compound  symmetry  case  functional  remark  result
α-cristobalite SiO2(101) with 4.9 single silanols per nm²  -  band of the rock of CH3 bonded to N (the highest in wavenumber of 3 such; 3 modes per cell) at the reacting site before the step O-Mo(NMe2)3* → O-MoH(NMe2)2* + MeN=CH2 (earlier: Mo(NMe2)4 binds at O-H and loses NMe2 as HNMe2), 1.6 nm² cell  r2SCAN+rVV10  -  weight of the assigned motion in the band 68 %
Nb–N bond breaking by HF₂⁻(aq) in the NbO(OH)₂-NHNbO(OH)₂ cluster model of an oxidized Nb nitride surface  -  3 further explicit waters, etchant at 1 mol/L, a path on which the metal first binds the new group  PBE0-D3(BJ)/SMD//B3LYP-D4  this method missed its lab check; the vibrations don't confirm a saddle; the metal has fewer neighbors than in many solids, so may react far more easily than its film; the metal may hold too few waters; ωB97M-V's barriers on metals are below measured ones; forms with a further bridge, which can be much lower, were left out  activation free energy at 25 °C (largest rise from the reactants or any earlier minimum) 27.9 kJ mol⁻¹; log10 of the Eyring rate constant per bond (s⁻¹) at 25 °C and 1 M etchant 7.9
third transition state in the aqueous cleavage of the Si-O bond of Si(OH)2-O in the ring Si(OH)2O(SiH2O)4 (a cluster model of SiO2) by H3PO4 with H3O⁺  -  3 further explicit waters, etchant at 1 mol/L, its parts already together, associative path; at this point: Si-O breaks  ωB97M-V/SMD//B3LYP-D4  the vibrations don't confirm a saddle  Wiberg bond order (WBO) of the silicon–oxygen bond to the leaving group 0.12; q_IAO(central Si) 1.92 e; leaving O atom charge (IAO) -0.89 e
anatase TiO2  I41/amd  Co on Ti's site, net spin 1 μB at charge 0 and 2 μB at charge -1, in a metastable form at charge -1  HSE06 + one-dimensional multiphonon theory  the same atoms are lower as another defect; a lower electronic state was found; other routes probably dominate; depends on where the coupling is taken; such values missed their lab check badly, and real capture can be far faster  direct multiphonon electron capture cross-section at 300 K, charge state 0 5.4e-21 cm²; direct multiphonon electron capture cross-section at 150 K, charge state 0 3.6e-21 cm²; direct multiphonon electron capture cross-section at 450 K, charge state 0 1.2e-20 cm²; direct multiphonon electron capture coefficient at 300 K for the defect in charge state 0 6.8e-14 cm³/s; apparent activation energy for thermally activated electron capture, from σn(T) near 300 K, capture at charge 0 0.04 eV
β-SiC  -  complex of a carbon-on-silicon antisite and a vacant silicon site, 3C polytype, charge -1, spin 3/2, about Cs symmetry, nucleus: Si with 4 C at 1.87 to 1.91 Å, 1.89 Å from the atom with the most spin, mean of 2 alike  HSE06  -  Voronoi spin population of the atom 0.008 electrons; Ns↑ − Ns↓ in the atom's PAW sphere -0.004 electrons; integrated p spin density inside the atomic PAW sphere -0.008 electrons; d-projected spin magnetization within the atom's PAW sphere 0.010 electrons
Zn adatom on a free-standing 1H-MoTe₂ monolayer with a V_Te2 column vacancy (top and bottom Te of the same column missing)  -  -  r2SCAN+rVV10  not checked against measurements; the path didn't fully converge; may not be converged; a trap on the path costs more to leave; assumes that the spin changes freely; leaving the opening costs more  permeation barrier across the sheet, referenced to the landing site 0.52 eV
cubic GaAs  -  complex of an arsenic-on-gallium antisite and a hydrogen interstitial, net spin 0 μB at charge +1 and 1 μB at charge 0, in a metastable form at charge +1  DD-r2SCAN  one charge is never the lowest (negative U)  ΔQ (+1/0) 1.49 amu^½ Å; maximum atomic displacement between charge states +1 and 0 0.06 Å
amorphous mixed oxide of indium, gallium and zinc in the atomic proportions 1:1:2  -  O atom (neighbours Ga at 1.86 Å (which has 4 O), Zn at 1.97 Å (4 O), Zn at 2.10 Å (4 O), In at 2.39 Å (6 O)), defect-free, quenched sample 7, 1 eV broadening, energy scale calibrated to ZnO's measured peak  r2SCAN with a full core hole  not checked against measurements; a learned potential made the glass  σ_peak (O K-edge absorption, 1st of 2 peaks) 1.59 Mb; X-ray absorption cross-section σ at the 2nd of 2 O K-edge peaks 0.44 Mb
bare NiSi(010), in the setting Pnma, whose b is the shortest axis  -  C atom (bonded to 3 H and C; one of 2 alike) of intact adsorbed iPrOH, coverage 0.89 per nm²  r2SCAN ΔSCF on r2SCAN+rVV10 geometries  not checked against measurements; the thin slab distorts; the surface is metastable, as it has a lower form; the hole is probably overscreened in this small cell  core-level C 1s binding-energy shift (relative to C bonded to 3 H and C in gaseous iPrOH, a mean over 2 such atoms, after adding the adsorbate-free surface's work function) -0.41 eV; final-state (screening) part of the C 1s shift (relative to C bonded to 3 H and C in gaseous iPrOH, a mean over 2 such atoms, after adding the adsorbate-free surface's work function) -1.83 eV
HfZrO₄  Pc, #7  complex of a magnesium dopant on a hafnium site and a hydrogen interstitial, net spin 1 μB at charge -2 and 0 μB at charge -3  HISS  one charge is never the lowest (negative U); the pair isn't bound at some charges; one vibration describes it poorly; from an extrapolated curve; such values missed their lab check  electron–phonon coupling strength (Huang–Rhys factor) in charge state -3, from the geometry of charge state -2 75
O vacancy near the interface of SiO2 on Si3N4 (model 2)  -  5.4 Å into the amorphous SiO2 from interface 1, at a site bonded to 2 Si  HSE06  one site in one model; its rebonding leaves an atom further out short of a bond  net spin magnetic moment in charge state +2 0.00 μ_B; minimum Si–Si distance across the vacancy (q = +2) 4.20 Å
bare (100) face of MgO  -  surface Mg atom (bonded to 5 O, and to B of the adsorbate; level with the adsorbate-free surface's top heavy atom; one of 2 alike) beside reacted B2H6 (rearranged), coverage 0.71 per nm²  PBEsol ΔSCF on r2SCAN+rVV10 geometries  its lab check passed, but had no case like this; its calibration, in a metal, may not carry over; other products may be lower  Mg 2p3/2 binding energy (referenced to the vacuum level of the adsorbate-free surface, calibrated to one measured line) 53.76 eV
Ti₂CN  I4₁/amd, #141  vacancy-mediated vanadium diffusion on the titanium sublattice, an ordered alloy  r²SCAN  -  Bader charge on V in the most stable configuration 1.66 e; magnetic moment of V in the lowest-energy state 0 μ_B; relaxation volume in the lowest-energy state -3.9 Å^3; d_min(V-C) in the lowest-energy configuration 1.93 Å; d_min(V-N) in the lowest-energy configuration 2.12 Å
gas-phase silylation MoCp2Cl2 + SiH4 → Mo(SiH3)CpCl2 + CpH  -  -  r2SCAN-D4//ωB97X-D3(BJ)  not checked against measurements  activation enthalpy ΔH‡ at 298 K for the triplet pathway from isolated reactants 161.1 kJ mol⁻¹
amorphous mixed oxide of indium, gallium and zinc in the atomic proportions 1:3:2  -  O atom (bonded to 2 Ga and 2 Zn; 3.24 Å from the defect) at an O vacancy (charge +2; the missing O was bonded to 1 In, 1 Ga and 2 Zn; nearest metals Ga at 1.9 Å, Zn at 2.3 Å, Zn at 2.3 Å, In at 2.8 Å and Zn at 3.4 Å)  LAK on r2SCAN geometries  such values missed their lab check; a learned potential made the glass  NQCC C_Q for ¹⁷O 2.59 MHz
amorphous mixed oxide of indium, gallium and zinc in the atomic proportions 1:3:6  -  O atom (bonded to 4 Zn; 3.71 Å from the defect) at an O vacancy (charge +2; the missing O was bonded to 2 Ga and 1 Zn; nearest metals Ga at 1.6 Å, Ga at 2.0 Å, Zn at 2.4 Å, Ga at 3.3 Å and Zn at 3.3 Å)  HSE06 on r2SCAN geometries  such values missed their lab check; a learned potential made the glass; includes a lasting rearrangement of the glass  NQCC C_Q for ¹⁷O 2.09 MHz